First-principles data

r²SCAN+rVV10 predicts that the (001) facet of Hg₅In₂Te₈ [I-4m2] has a surface energy of 0.31 J m-2.
r²SCAN+rVV10 predicts that the (110) surface of Ag2Ga2Te3S [C2] has a surface energy of 0.42 J m-2.